Simulation summary

P on Si's site near the interface of nitrided SiO2 on the polar faces of 4H-SiC (3.3 Å into the 4H-SiC from interface 1, the Si face, (0001), of 4H-SiC against nitrided SiO2) was studied in r2SCAN meta-GGA (remark: one site in one model; a metastable level in HSE06; the same calculation in HSE06 missed its lab check), where its defect level (+1/0) above EV of 4H-SiC equals 2.59 eV and its defect level (0/-1) above EV of 4H-SiC equals 2.55 eV.